Calculated properties

According to r2SCAN+rVV10, a short-circuited Ag(111)/wurtzite ZnO(0001)/Ag(111) capacitor (8 cation planes thick, fcc Ag strained to fit the film, abrupt single-domain model, at the interface that the polarization points away from) (remark: not checked against measurements) has an interplanar distance from the film's interfacial cation layer to the nearest electrode plane of 2.78 Å, a buckling Δz of the first electrode plane of 0.08 Å, a net Bader charge on the half of the electrode adjacent to the interface of 2.94 e/nm², an average Bader charge of the film's outermost O atoms of -1.21 e and a maximum height of the film's O atoms above its outermost cation plane of 0.65 Å.
At the binary-encounter-Bethe (BEB) theory on G0W0 levels//ωB97X-D3(BJ) level, gaseous TiCl2(NH3) (name: amminedichlorotitanium) (remark: not checked against measurements) shows a Maxwellian-averaged ionization rate coefficient at an electron temperature of 2 eV of 6.9e-16 m³/s, a Maxwellian-averaged ionization rate coefficient at an electron temperature of 3 eV of 4.6e-15 m³/s, a Maxwellian-averaged ionization rate coefficient at an electron temperature of 5 eV of 2.6e-14 m³/s and a Maxwellian-averaged ionization rate coefficient at an electron temperature of 10 eV of 1.2e-13 m³/s.
At the r2SCAN on HSE06 geometries level, a nearest-neighbor La_{Zr}–Y_{Hf} pair in ordered Hf₀.₅Zr₀.₅O₂ (Pc) (polar orthorhombic phase, Hf and Zr in alternate (001) planes, charge -1, spin 1/2, about C1 symmetry, nucleus: O with 1 Zr at 2.10 Å, 2 Hf at 2.12 to 2.28 Å and 1 La at 2.45 Å, 4.7 Å from the atom with the most spin) (remark: this charge is never the stable one) shows an electric quadrupole interaction constant eQV_zz/h of O-17 of -1.48 MHz and a ∫(ρ↑ − ρ↓) dV over the atom's Voronoi cell of 0.023 electrons.
According to ωB97M-V/SMD//B3LYP-D4 with no outer waters, the aqueous conversion of [Sn(CH2N5)(OH)(H2O)2] (distorted seesaw, singlet, ligand bound by 1 ring N) to [Sn(CH3N5)(OH)2] (trigonal pyramidal, singlet, ligand bound by 1 ring N, protonated at ring N) (balanced by liquid water; ligand, in any protonation state: 5-aminotetrazolate) (remark: not checked against measurements) has a ΔG° at 25 °C of -7.9 kJ/mol.